clean (110) surface of tungsten, MoOCl4 adsorbed on a full inhibitor layer of ethanol (bound by EtOH → C2H5O* + ½ H2; 6.7 per nm²), 1.48 nm² surface unit cell, gas-phase pressure of 10 Pa by transition-state theory on rev-vdW-DF2//r²SCAN+rVV10 (remark: not checked against measurements; each molecule is taken to wait as the bound ion; the adsorbed precursor is ionized, so this holds only at about one per cell; with estimated vibrations) => log10 of the equilibrium fractional coverage by the intact molecule, ignoring reactions (400 °C) -0.1
gaseous PdI, name: palladium monoiodide by PBE0-D3(BJ)//ωB97X-D3(BJ) (remark: not checked against measurements; includes a large, rough spin-orbit shift; a ground state's spin is unsure) => adiabatic ionization energy 8.67 eV
m-Hf₀.₅Zr₀.₅O₂ (011) slab in vacuum (P21/c, 8 cation layers), alternating Hf and Zr planes, 3 H₂O adsorbed per 38 Å² cell on each surface by r²SCAN+rVV10 (remark: not checked against measurements; sensitive to the arrangement of H) => spacing between cation layers 1 and 2 (counted from the face with the higher vacuum level) 1.608 Å, spacing between cation layers 2 and 3 (counted from the face with the higher vacuum level) 2.110 Å, spacing between cation layers 3 and 4 (counted from the face with the higher vacuum level) 1.581 Å, spacing between cation layers 4 and 5 (counted from the face with the higher vacuum level) 2.125 Å, spacing between cation layers 5 and 6 (counted from the face with the higher vacuum level) 1.581 Å, spacing between cation layers 6 and 7 (counted from the face with the higher vacuum level) 2.108 Å
gas-phase ligand exchange SiH3N(CH3)2 + Al(CH3)3 → SiH3CH3 + Al(N(CH3)2)(CH3)2 by ωB97X-D3(BJ) => activation entropy at 298 K and 1 bar (from separated reactants, singlet path) -214.3 J/(mol K), zero-point contribution to the activation enthalpy (from separated reactants, singlet path) 13.9 kJ/mol
Ti₂CN (#141), H at a vacancy trap on the N sublattice, H at a site neighboring 6 Ti by r²SCAN (remark: rough, from a coarse k-mesh) => relaxation volume 1.3 Å³
Hf(NEtMe)4 adsorbed on Si(100)-(2×1), with one NH2 and one H on each dimer, and every NH2 on the same side of the row, coverage 0.42 per nm², intact by r²SCAN+rVV10 => net Bader charge on the adsorbate -0.01 e, vacuum level shift on adsorption 0.12 eV
Mg/Si co-substituted GaN in the layered hexagonal phase, kept flat, with cation-site fractions of 12.5% and 12.5%, respectively, fully relaxed, single Ga₃₆Mg₆Si₆N₄₈ SQS by HSE06 on r²SCAN+rVV10 geometries (remark: not checked against measurements) => highest filled level relative to the wurtzite phase's (aligned at the anions) 0.23 eV, lowest empty level relative to the wurtzite phase's (aligned at the anions) 0.03 eV
amorphous In-Ga mixed oxide with a molar In-to-Ga ratio of 1:1, Ga atom (bonded to 4 O; 3.04 Å from the defect) at an O vacancy (charge 0; the missing O was bonded to 2 In and 1 Ga; nearest metals In at 1.8 Å, In at 2.3 Å, Ga at 3.0 Å, Ga at 3.1 Å and Ga at 3.3 Å) by LAK on r²SCAN geometries (remark: such values missed their lab check; a learned potential made the glass; the sign means little, as η is near 1) => quadrupole coupling C_Q of ⁷¹Ga -12.6 MHz
a free-standing (111) film of 5 cation layers cut from polar orthorhombic (Pca21) HfO2, polar axis c, bare by one-shot HSE06 on r²SCAN+rVV10 orbitals and geometries (remark: not checked against measurements; the k-mesh can miss a band edge) => electron affinity (from the bulk band edge, polarization's positive face) 0.81 eV, electron affinity (from the bulk band edge, polarization's negative face) 3.04 eV
bare Si0.5Ge0.5(100), with buckled dimers (p(2×2)), C atom (in CH3; bonded to 3 H, and to Si of the surface) of reacted AlMe3 (split into C2H6Al (on Ge and Si) and CH3 (on Si)), coverage 0.82 per nm² by PBEsol ΔSCF on r²SCAN+rVV10 geometries (remark: its lab check passed, but had no case like this; one random arrangement of the alloy; other products may be lower) => core-level C 1s binding energy (from the vacuum level of the adsorbate-free surface, calibrated to one measured line) 288.83 eV
polar orthorhombic (Pca21) HfO₂ with Nb on 3.12% of the cation sites and N on 1.56% of the anion sites, σ = 0, one Hf₃₁NbO₆₃N SQS supercell, coherent polarization reversal with polar/spacer layer exchange by HSE06 on r²SCAN+rVV10 geometries (remark: not checked against measurements; may be too low, as this method's own top may lie elsewhere; another path to the same state is lower) => switching barrier 43.4 meV per formula unit
rearranged F-containing amorphous SiO₂ after adsorption of 5.5 HF/nm², surface area of 1.45 nm² per cell by r²SCAN+rVV10 (remark: a rebuilt layer, which a real surface needn't reach; from a provisional projection; one patch of a glass that a learned potential made) => mean F-Si ICOHP (added F bonded to 1 Si) -9.09 eV, mean F-Si bond order ICOBI (added F bonded to 1 Si) 0.68
reaction Ru(EtCp)2* → Ru(cyclo[C(CHCH3)CHCHCHCH])(EtCp)* + H* on Ru(0001) precovered with 7.5 NH per nm², in-plane cell area 1.59 nm² by harmonic transition-state theory on RPBE//rev-vdW-DF2 (remark: any barrier to entering the layer is left out; may be too fast, as any rise to the separated fragments isn't counted) => log10 of the reaction probability per collision from the gas (300 °C, if the layer doesn't block it) -25.8
amorphous In-Ga mixed oxide with a molar In-to-Ga ratio of 1:5, O atom (bonded to 4 Ga; 2.31 Å from the defect) at interstitial H (charge -1; as H on metal; nearest metals Ga at 1.7 Å, Ga at 1.8 Å, Ga at 2.3 Å, Ga at 2.8 Å and In at 3.3 Å) by LAK on r²SCAN geometries (remark: such values missed their lab check; a learned potential made the glass; usually not the lowest form at this charge) => quadrupole coupling C_Q of ¹⁷O -2.99 MHz
CaPd₂As₂ (#139), r2SCAN-relaxed structure by r²SCAN with spin–orbit coupling => mean Fermi velocity 7.07 ×10⁵ m/s
the gas-phase dissociation In(NEtMe)3⁻ → In(NEtMe)2⁻ + NEtMe by ωB97M-V//ωB97X-D3(BJ) (remark: not checked against measurements) => dissociation energy at 0 K 1.21 eV
polar orthorhombic (Pca21) HfO2 with Y on 6.25% of the cation sites, compensating vacancies on 1.56% of the O sites and uncompensated vacancies on 3.12% of the O sites, stress-free, one quasi-random Hf30Y2O61 cell, uniform polarization reversal with oxygen crossing the cation planes, through Pbcm by GGA-PBEsol (remark: the same calculation in r2SCAN+rVV10 missed its lab check; an electronic state is unsure; real films switch at far lower fields) => intrinsic coercive field from the path's steepest slope (forward) 18.7 MV/cm, intrinsic coercive field from the path's steepest slope (backward) 17.4 MV/cm
NH₃-promoted Si–C hydrolysis in water of SiF₃-CH₃ (a cluster model of low-k organosilicate glass), 1 M etchant, 3 more waters treated explicitly, associative channel, distinct from the lowest-lying path found by LC-ωPBE-D3(BJ)/SMD//B3LYP-D4 (remark: this method missed its lab check) => Gibbs energy barrier at 25 °C (largest rise from the reactants or any minimum reached first) 141.2 kJ/mol
orthorhombic Cu₃Ge, after r2SCAN structural relaxation, unit cell with a < c < b by LAK + Boltzmann transport with a constant mean free path (remark: the same calculation in r2SCAN missed its lab check) => apparent carrier density from the size of the mean Hall coefficient at 295 K 4.57 ×10²² cm⁻³, Hall mobility at 295 K per nm of mean free path 1.44 cm²/(V s)
gaseous CH3NHCH2CH2N(CH3)CH3, p = 10 Pa, p(N₂) = 100 Pa by unimolecular rate theory on ωB97M-V//PBE0-D3(BJ) (remark: this method missed its lab check on main-group rates) => log10 of an upper bound on the total one-step unimolecular decomposition rate in s⁻¹ (100 °C) -20.9, log10 of an upper bound on the total one-step unimolecular decomposition rate in s⁻¹ (200 °C) -12.1, log10 of an upper bound on the total one-step unimolecular decomposition rate in s⁻¹ (300 °C) -6.3, log10 of an upper bound on the total one-step unimolecular decomposition rate in s⁻¹ (400 °C) -2.3, temperature at which an upper bound on the total one-step unimolecular decomposition rate reaches 0.01 s⁻¹ 410 °C
amorphous Ga-Zn mixed oxide with a molar Ga-to-Zn ratio of 5:1, O atom (bonded to 2 Ga and 1 Zn; to 3 Ga and 1 Zn without the defect; 2.62 Å from the defect) at interstitial H (charge -1; as H on metal; nearest metals Ga at 1.6 Å, Ga at 2.5 Å, Ga at 2.8 Å, Ga at 3.0 Å and Ga at 3.3 Å) by r²SCAN (remark: not checked against measurements; a learned potential made the glass; usually not the lowest form at this charge; without the cell's charged background, about 0.2 eV higher per unit of positive charge; with the core hole its sign may differ) => initial-state O 1s binding-energy shift (relative to its element's mean in the defect-free film) -0.47 eV, initial-state O 1s binding-energy shift (relative to the same atom without the defect) -0.57 eV
NO on pristine TiN(111) with an outermost Ti layer, molecularly adsorbed at 1.08 per nm² by r²SCAN+rVV10 (remark: the slab's magnetism is unchecked; the slab's magnetism is probably much exaggerated) => deformation energy of the surface 0.21 eV, deformation energy of the adsorbate 1.94 eV, interaction energy of the deformed adsorbate and surface -7.62 eV, nonlocal dispersion term of the adsorption energy -0.17 eV, zero-point energy change on adsorption 0.05 eV, highest harmonic wavenumber of the adsorbate 993 cm-1
rock-salt TiC (Fm-3m), (110) top surface, current along [1-10], single crystal with fully diffuse surfaces by r²SCAN + a Boltzmann size-effect model (remark: not checked against measurements; its bulk resistivity comes from a calculation that missed its lab check) => square-wire resistivity at 295 K (5 nm wide) 59.1 μΩ cm, square-wire resistivity at 295 K (10 nm wide) 35.6 μΩ cm, square-wire resistivity at 295 K (20 nm wide) 23.4 μΩ cm
amorphous In-Zn oxide (In:Zn = 1:3), O atom (bonded to 1 In and 3 Zn; 3.53 Å from the defect) at interstitial H (charge +1; as a hydroxyl; nearest metals Zn at 2.1 Å, Zn at 2.4 Å, In at 2.6 Å, In at 2.7 Å and Zn at 2.7 Å) by HSE06 on r²SCAN geometries (remark: such values missed their lab check; a learned potential made the glass; includes a lasting rearrangement of the glass; the sign means little, as η is near 1) => quadrupole coupling C_Q of ¹⁷O -1.70 MHz